First-principles data

Formula & Symmetry & Theory & Fermi-level density of states [per eV per atom] \\
\hline
Sc$_{5}$Ni$_{2}$ & C2/c & r²SCAN & 1.21 \\
MgRh$_{4}$ZnAl$_{2}$ & P4/mmm & r²SCAN & 0.26 \\